First-principles data

compound, space group, method, V/N [Å3/atom]
Pt3NbSe6Te2, P3m1, r²SCAN+D3(BJ), 22.6